We ran r²SCAN+rVV10 on Ba₂TeF₂ (space group I4/mmm) and found that its modulus of elasticity in shear is 23 GPa and its elastic modulus is 58 GPa.
When a (210) slab of dicobalt germanide (space group Pnma) is calculated with RPBE, the hydrogen adsorption energy calculated with the RPBE functional is -0.54 eV.